Calculated properties

Formula & Symmetry & Functional & Occupation n_5s per Sn atom & Sn 5s-band center vs. VBM (occupied states) [eV] & Occupation n_5p per Sn atom & Sn 5p-band center vs. VBM (occupied states) [eV] & Occupation n_3d per V atom & V 3d-band center vs. VBM (occupied states) [eV] \\
\hline
Sn₂VF₆ & C2/c, no. 15 & r2SCAN+U & 1.7 & -5.14 & 0.9 & -5.59 & 3.4 & -0.59 \\